| formula | symmetry | system | method | result |
|---|---|---|---|---|
| Hf2CoGa3 | #8 | - | r2SCAN | electrons per atom (filled shells, Ga 4p) 2.4; band centre from the Fermi level (filled shells, Ga 4p) -3.53 eV |
| Sc3OsC3 | #63 | 189Os Mössbauer spectrum | r2SCAN | isomer shift against a source of ¹⁸⁹Ir (Os) -1.89 mm/s |
| Hf2Ta2AlC3 | #194 | - | r2SCAN | colour CIELAB (L*) 76; colour CIELAB (a*) 5; colour CIELAB (b*) 2; colour CIELAB (C*) 6 |
| Rb2AgBi | #63 | - | r2SCAN+rVV10 | volume 38 Å³ per atom |
| YbTe | #225 | - | r2SCAN+rVV10 | mean Bader basin volume (Yb) 17.6 Å³; mean Bader basin volume (Te) 42.7 Å³ |
| TiVH4 | #123 | - | r2SCAN | unscreened plasma energy of free electrons 3.56 eV; least unscreened plasma energy over polarisations 2.63 eV; lowest plasmon 12.63 eV; plasmonic quality −ε1/ε2 at 633 nm 0.10; sunlight absorbed by an opaque piece 47 %; daylight through a 10 nm film 29 % |
| TlGeBrF2 | #11 | - | r2SCAN+rVV10 shifted to the HSE06 gap | onset of direct absorption at 1 per μm 4.21 eV; computed onset above band gap 0.37 eV; onset of direct absorption at 10 per μm 4.31 eV; direct absorption at 589 nm 0.00 per μm; efficiency of an ideal solar cell 0.5 μm thick by direct absorption 0.0 % |
| Li2Sn3Br8 | C2/m | - | r2SCAN+rVV10 | electron effective mass 0.57 electron masses |